DFT results

Task: estimate the r2SCAN+rVV10//rev-vdW-DF2 result for the reaction MoOI2* → MoI2* + O* on Si-terminated hexagonal MoSi2(10-11) (remark: the same calculation in rev-vdW-DF2 missed its lab check).
Answer: activation barrier from the adsorbed reactant 0.84 eV

Task: estimate the DFT (r2SCAN) result for Ti hopping between interstitial positions in Si-I (path: the lowest for long-range travel, charge 0) (remark: an unconfirmed saddle).
Answer: migration barrier 1.82 eV

Task: estimate the PBEsol + Boltzmann transport with a constant relaxation time result for lutetium platinum boride (LuPt2B) in P6_222, hexagonal (geometry optimized at the r²SCAN level) (remark: the same calculation in r2SCAN missed its lab check on Hall coefficients for a constant mean free path; the mean Hall coefficient's sign depends on the scattering that is assumed).
Answer: ordinary weak-field Hall coefficient at 295 K (negative if electron-like) (field along a) -6.81 ×10⁻¹⁰ m³/C, ordinary weak-field Hall coefficient at 295 K (negative if electron-like) (field along c) 5.75 ×10⁻¹⁰ m³/C and ordinary weak-field Hall coefficient at 295 K (negative if electron-like) (averaged over directions) -2.63 ×10⁻¹⁰ m³/C

Q: What does DFT (r2SCAN) give for Ga-site Sc at the (111) ISF in gallium nitride (GaN) in F-43m, cubic (net charge 0 e)?
A: The Bader charge of Sc (on the site nearest the fault plane) is 1.90 e, the distance from Sc to its nearest atom (on the site nearest the fault plane) is 2.056 Å, the Bader charge of Sc (far from the fault) is 1.89 e, the distance from Sc to its nearest atom (far from the fault) is 2.054 Å and the relaxation volume (far from the fault) is 5.8 Å³.

Q: What does HSE06 on r2SCAN geometries give for an O atom (bonded to 2 In and 1 Zn at 2.00 to 2.05 Å) in InGaZnO4 in a low-density amorphous state at 5.24 g/cm³ (defect-free quenched configuration #2) (remark: such values missed their lab check; a learned potential made the glass)?
A: The quadrupole coupling C_Q of ¹⁷O is 4.77 MHz.

Q: What does HSE06 on r2SCAN+rVV10 geometries give for t-Hf0.5Zr0.5O2:Ni (P42/nmc) with 6.25% Ni on the cation sublattice and 3.12% charge-compensating V_O on the O sublattice (0 GPa, Hf15Zr15Ni2O62 quasirandom supercell, single configuration) (remark: not checked against measurements)?
A: The computed band gap (counting any defect levels) is 4.94 eV.

Q: What does rev-vdW-DF2 give for Ni(EtCp) adsorbed on Ni/Si-terminated NiSi(010) (axes b < a < c)?
A: The shortest bond from adsorbate Ni to surface Si is 2.21 Å, the shortest bond from adsorbate Ni to surface Ni is 2.52 Å, the shortest bond from adsorbate C to surface Ni is 2.14 Å, the shortest bond from adsorbate C to surface Si is 1.94 Å, the longest C-C bond length within the adsorbate is 1.53 Å and the longest Ni-C bond length within the adsorbate is 2.17 Å.

Q: What does ωB97M-V/SMD//B3LYP-D4 give for the cleavage of the B–O bond in the borosilicate glass model cluster BF2–OSi(OH)3 by aqueous HF in the presence of H3O⁺ (microsolvated by 3 additional H2O, c(preassociated etchant) = 1 mol/L, associative path) (remark: this method missed its lab check; no saddle was found, so a constrained structure stands in for it)?
A: The Gibbs energy of the third transition state relative to the separated reactants (B-O breaks, 25 °C) is 37.7 kJ/mol.